formula  symmetry  system  theory  remark  result
monoclinic Sn2Ge2AsO7  Cm  dopant pair: middle  SevenNet-l3i5 (machine-learned potential)  -  pair binding energy (negative = bound) -2.514 eV
tetragonal Rh3NiZn4  P4/mmm  Ir incorporated on the Rh sublattice (8-fold site), 1 out of 12  BLYP  doubtful  density of electronic states g(E) within roughly 0.4 eV on either side of the Fermi level 0.596 states/eV per atom
AlB2-type MoB2  -  Gd incorporated on the Mo sublattice, 1 out of 8  rMS-RPBEl  -  ΔE_sub -1.07 eV
tetragonal ordered Hf0.2Zr0.8Zn  P4/mmm  (110) surface, 9.3 Å thick layer  optB88-vdW  -  density of electronic states g(E) within roughly 0.2 eV on either side of the Fermi level 0.894 states/eV per atom
ZrPd2O6  P-31m  Ir substituting for Pd, 1 in 6  r²SCAN+D3(BJ)-ATM  -  M_tot per cell 1 Bohr magnetons; largest single-site spin moment (m_max) 0.521 Bohr magnetons
cubic Mn2FeGa  -  -  MACE-MPA-0 (machine-learned potential)  without LO-TO splitting  maximum zone-center phonon frequency (no LO-TO splitting) 240 cm^-1
Gd2O3  -  (11-20) film, ca. 7 Å thick, outermost gadolinium exchanged for scandium  r²SCAN  -  EA 2.05 eV
Ti4Nb4Rh  I4/mmm  (110) surface, 13.6 Å film  r²SCAN  -  density of electronic states g(E) within roughly 0.2 eV on either side of the Fermi level 1.280 states/eV per atom
orthorhombic GaAl2P3  C2221  (110) surface, 15.5 Å thick layer  GGA-PBEsol  -  surface energy σ 1.56 J/m^2
Nb3Pd  -  (010) film, slab thickness ca. 9 Å, Miller indices {110} in the underlying cubic lattice, Cr substitution at the outermost Nb positions  HSE  doubtful: the run may have ended in a false, metastable or unconverged electronic or spin state  magnetic moment 1.41 Bohr magnetons per atom
tetragonal Zr2Al3  P4/m  (110) surface, 4.7 Å thick layer  HSE  -  density of electronic states g(E) within roughly 0.2 eV on either side of the Fermi level 0.825 states/eV per atom
Rh7Pt5  C2/m  -  r²SCAN+rVV10  doubtful: it includes the strain energy of another functional's geometry  ΔH_f -0.02 eV per atom